DFT results

Compound  Symmetry  Case  Functional  Remark  Result
WMoGeSi3  Amm2  -  SevenNet-0 (machine-learned potential)  -  softest optical mode frequency at q = 0 (negative if unstable) 72.74 1/cm
SnSSe  C2/m, no. 12  freestanding sheet, 3-layer  PET-OMAD-S+D3(BJ) (machine-learned potential)  -  cleavage energy E_cl 0.57 J m⁻²
SrHBr  P4/nmm  (100) surface, 10.5 Å film  PBEsol  -  computed min. direct gap 3.535 eV
NbNiSi(110) surface  F-43m, no. 216  6.0 Å slab  PBEsol  -  specific surface energy 2.12 J m⁻²
BiSbS3  R3m, no. 160  freestanding sheet, 3-layer  PBE+D3(BJ)  -  ⟨d_NN⟩ 2.735 Å; separation of the outermost nuclei along the surface normal 24.88 Å; mean spacing of neighbouring layers 9.159 Å
Ga4AlP4As  R3m  -  PBEsol  -  softest optical mode frequency at q = 0 (negative if unstable) 52.67 1/cm
alpha-cristobalite-like carbon dioxide(100) surface  -  8.2 Å slab  HSE06@PBE  -  ionization potential (IP) 10.78 eV
GeSi11  P-4m2  -  PBE  -  Hill-averaged shear modulus G_H 61.69 GPa; Hill-averaged Young's modulus 149.6 GPa; elastic constant C11 176.8 GPa; elastic constant C12 28.48 GPa
IrPt  R-3m, no. 166  neutral vacancy on the Pt sublattice, 32-atom host supercell  MS2  -  N(E) within ~0.4 eV of E_F 1.258 states/eV per atom
rhombohedral ZnIn2S4  R3m  neutral S vacancy (next to 3 In and 1 Zn), 28-atom cell, from the pure elements  rev-vdW-DF2  -  defect formation enthalpy ΔH_f 1.82 eV
Ba3Zr2O7  I4/mmm, no. 139  F-on-O substitution (site 3 of 3), 1 out of 14  vdW-DF2  -  computed largest energy gap near the Fermi level 3.284 eV; computed electronic gap between occupied and empty levels 0.000 eV
TiPtSi2(010) surface  Pmc21, no. 26  14.0 Å slab  PBE  -  vacuum work function 4.76 eV
Bi4SeS3I4  Pm, no. 6  -  GW (G0W0@PBE)  -  computed E_gap 2.48 eV
ordered Zn0.25Cd0.75Te  P-43m, no. 215  -  PET-OMAD-S (machine-learned potential)  -  alloy formation enthalpy from the F-43m parent compounds ZnTe and CdTe 6.624 meV/atom
ordered Hf0.5Ti0.5Si2  Amm2, no. 38  -  PBE  doubtful: it includes the strain energy of another functional's geometry  enthalpy of formation -0.55 eV per atom
CdHg2SeTe2  P3m1, no. 156  neutral Te antisite on the Se site, supercell size: 24 atoms, reference: pure elements  r²SCAN  -  defect formation enthalpy ΔH_f 0.23 eV